Calculated properties

[r2SCAN meta-GGA] Sr₂Pt₄SnSi₃ in No. 115: interband contribution to ε_2 at 0.5 eV = 51, interband contribution to ε_2 at 0.75 eV = 43, interband contribution to ε_2 at 1 eV = 47, interband contribution to ε_2 at 1.25 eV = 27, interband contribution to ε_2 at 1.5 eV = 23, interband contribution to ε_2 at 2 eV = 14
[r2SCAN meta-GGA] Ru₂WAl in No. 225: interband contribution to ε_2 at 3 eV = 39, interband contribution to ε_2 at 5 eV = 11